compound; symmetry; method; compression modulus [GPa]
TiNiTeO6; P-31c; r2SCAN+U; 150
Cd4Cs5As2Te2I3; Pmmm; r2SCAN+rVV10; 20